DFT results

formula & system & theory & remark & quadrupole coupling C_Q of ¹⁷O [MHz] \\
\hline
amorphous-phase InGaZnO₄ & O atom (bonded to 3 Ga; 2.80 Å from the defect) at an O vacancy holding one H (charge +1; as H on metal; the missing O was bonded to 2 In, 1 Ga and 1 Zn; nearest metals Ga at 1.7 Å, In at 2.4 Å, Zn at 2.6 Å, In at 2.8 Å and Zn at 3.2 Å) & HSE06 on r2SCAN geometries & such values missed their lab check; a learned potential made the glass & 5.42 \\